Simulation summary

formula	system	functional	remark	isotropic W-183 hyperfine coupling of the atom with the most spin (charge state 0) [MHz]
W_Hf near the a-HfO₂/monolayer WSe₂ interface	3.4 Å from interface 1 in a-HfO₂, coordinated by 6 O	HSE06+D3(BJ)	one site in one model; this method missed its lab check	-22.7